Q: What does HISS give for Zn<sub>2</sub>Ag<sub>2</sub>Sr(1 0 0) (P4/nmm) (t<sub>film</sub> = 4.5 Å) (remark: doubtful: it includes the strain energy of another functional's geometry)?
A: The surface energy σ is 0.7 J m-2.

Q: What does r²SCAN give for the (11-20) surface of CaPdAgZn (R3m) (6.6 Å film)?
A: The surface energy σ is 1.0 J m-2.

Task: estimate the HSE06 result for the (0001) surface of Mg3Ni2In2 (R-3m) (13.9 Å film) (remark: doubtful: it includes the strain energy of another functional's geometry).
Answer: surface energy σ 0.9 J m-2

Task: estimate the HSE06 result for CoRhCaP<sub>2</sub>(1 0 0) (I-4m2) (t<sub>film</sub> = 3.9 Å) (remark: doubtful: it includes the strain energy of another functional's geometry).
Answer: surface energy σ 1.4 J m-2

Task: estimate the r²SCAN result for Al<sub>4</sub>Ni<sub>2</sub>PtIr(1 0 0) (I4mm) (t<sub>film</sub> = 10.1 Å).
Answer: surface energy σ 1.7 J m-2

Q: What does r2SCAN+rVV10 give for the (001) surface of Zr2RhAu6 (C2/m) (12.5 Å film) (remark: doubtful: it includes the strain energy of another functional's geometry)?
A: The surface energy σ is 1.8 J m-2.

Task: estimate the PET-OMAD-S (machine-learned potential) result for Pd<sub>2</sub>Se<sub>3</sub>(0 1 0) (Pbcn) (t<sub>film</sub> = 13.0 Å).
Answer: surface energy σ 0.7 J m-2

Q: What does HSE06 give for the (100) surface of HgSe (Pmmn) (8.7 Å film) (remark: doubtful: it includes the strain energy of another functional's geometry)?
A: The surface energy σ is 0.1 J m-2.

Q: What does r²SCAN give for Ga<sub>2</sub>CaSr<sub>2</sub>Ge<sub>2</sub>(0 1 0) (Immm) (t<sub>film</sub> = 11.6 Å)?
A: The surface energy σ is 0.9 J m-2.

Task: estimate the PBEsol result for the (101) surface of Ca4SnP (P4/mmm) (16.4 Å film).
Answer: surface energy σ 0.5 J m-2

Task: estimate the PBEsol result for ZnAu<sub>2</sub>At<sub>4</sub>(1 0 1) (I-42m) (t<sub>film</sub> = 17.1 Å).
Answer: surface energy σ 0.1 J m-2

Task: estimate the MACE-MPA-0 (machine-learned potential) result for NiSbAs(1 1 0) (Pmn2<sub>1</sub>) (t<sub>film</sub> = 8.9 Å).
Answer: surface energy σ 0.6 J m-2

Q: What does r²SCAN give for the (11-20) surface of Ni2Cu4Al (R3m) (3.8 Å film)?
A: The surface energy σ is 1.8 J m-2.

Task: estimate the BEEF-vdW result for the (10-10) surface of TaNiGa (P-62m) (21.7 Å film) (remark: doubtful: it includes the strain energy of another functional's geometry).
Answer: surface energy σ 2.5 J m-2

Task: estimate the PBEsol result for Ni<sub>2</sub>YMgSi<sub>2</sub>(10-10) (P-3m1) (t<sub>film</sub> = 17.4 Å).
Answer: surface energy σ 2.2 J m-2

Q: What does r²SCAN give for InMg<sub>2</sub>SrGe(1 0 0) (I4mm) (t<sub>film</sub> = 9.1 Å)?
A: The surface energy σ is 0.9 J m-2.

Q: What does HSE06 give for Sn<sub>2</sub>La<sub>2</sub>Sr(1 0 0) (P4/mbm) (t<sub>film</sub> = 4.5 Å) (remark: doubtful: it includes the strain energy of another functional's geometry)?
A: The surface energy σ is 0.9 J m-2.

Q: What does LDA give for Al<sub>2</sub>NbTa<sub>2</sub>(1 0 1) (P4/mbm) (t<sub>film</sub> = 12.4 Å) (remark: doubtful: it includes the strain energy of another functional's geometry)?
A: The surface energy σ is 2.8 J m-2.

Q: What does HSE06 give for AlIn<sub>4</sub>PAs<sub>4</sub>(1 0 0) (I-4m2) (t<sub>film</sub> = 8.4 Å)?
A: The surface energy σ is 0.6 J m-2.

Q: What does r²SCAN give for In<sub>2</sub>CdCu<sub>2</sub>Se<sub>5</sub>(0 1 0) (Cm) (t<sub>film</sub> = 8.3 Å)?
A: The surface energy σ is 0.4 J m-2.

Q: What does r2SCAN+rVV10 give for Ni<sub>3</sub>Ta(10-10) (P6<sub>3</sub>/mmc) (t<sub>film</sub> = 8.8 Å) (remark: doubtful: the cell's symmetry or starting geometry may have kept it from a lower structure)?
A: The surface energy σ is 2.9 J m-2.

Q: What does HSE06 give for ordered Cd<sub>0.2</sub>Hg<sub>0.8</sub>S(0 1 0) (Cm) (t<sub>film</sub> = 4.2 Å)?
A: The surface energy σ is 0.2 J m-2.

Q: What does r²SCAN give for CdSiN<sub>2</sub>(0 1 0) (Pna2<sub>1</sub>) (t<sub>film</sub> = 13.3 Å)?
A: The surface energy σ is 1.9 J m-2.

Task: estimate the BEEF-vdW result for the (110) surface of Y3Ru2Zn (P4/mmm) (7.2 Å film) (remark: doubtful: it includes the strain energy of another functional's geometry).
Answer: surface energy σ 1.4 J m-2

Task: estimate the HSE06 result for GaInSSe(1 0 0) (Pmn2<sub>1</sub>) (t<sub>film</sub> = 11.7 Å) (remark: doubtful: it includes the strain energy of another functional's geometry).
Answer: surface energy σ 0.5 J m-2

Q: What does PBEsol+D3(BJ) give for the (010) surface of Ga3AlBAs5 (Cm) (5.8 Å film) (remark: doubtful: it includes the strain energy of another functional's geometry)?
A: The surface energy σ is 1.1 J m-2.

Task: estimate the WC result for the (110) surface of ScZrPtPd (F-43m) (4.6 Å film) (remark: doubtful: it includes the strain energy of another functional's geometry).
Answer: surface energy σ 1.5 J m-2

Q: What does SevenNet-l3i5 (machine-learned potential) give for the (11-20) surface of InGa2BAs4 (R3m) (5.9 Å film)?
A: The surface energy σ is 0.2 J m-2.

Q: What does HSE06 give for the (10-11) surface of Sc4Ir2Si (R-3m) (15.4 Å film) (remark: doubtful: it includes the strain energy of another functional's geometry)?
A: The surface energy σ is 1.7 J m-2.

Q: What does PBEsol give for the (010) surface of CuSnBiTe3 (P21/m) (8.5 Å film)?
A: The surface energy σ is 0.3 J m-2.

Q: What does WC give for AuRh<sub>2</sub>Y<sub>2</sub>(1 0 0) (P4/mbm) (t<sub>film</sub> = 10.7 Å) (remark: doubtful: it includes the strain energy of another functional's geometry)?
A: The surface energy σ is 1.6 J m-2.

Q: What does PBEsol give for Ca<sub>3</sub>N<sub>2</sub>(11-20) (P-3m1) (t<sub>film</sub> = 5.8 Å)?
A: The surface energy σ is 1.2 J m-2.